First-principles data

Pt3Fe4Mn (#6) (-2% equibiaxial strain in (001)) was studied in HSE06, where its density of states within about 0.4 eV of the Fermi energy equals 0.318 states/eV per atom and its largest local magnetic moment (spin contribution) equals 3.868 μB.
ZnMnF4 (#1) was studied in HSE06 (remark: not the ground state), where its volume per atom equals 12.3 Å3/atom.
ZnSr3 (#123) (+2% equibiaxial strain in (001)) was studied in PET-MAD-S 1.6 (machine-learned potential), where its volume per atom equals 42.9 Å3/atom.
CuUP2 (#139) (+4.5% equibiaxial strain in (001)) was studied in HSE12s, where its theoretical band gap equals 0.00 eV.